r²SCAN with semicore states gives an O atom (bonded to 1 In and 2 Ga at 1.83 to 2.30 Å) in amorphous phase of InGaZnO$_{4}$ (270 K/ps quench) (defect-free, melt-quenched sample 2) (remark: such values missed their lab check; a learned potential made the glass) an oxygen-17 quadrupolar coupling C_Q of 5.90 MHz.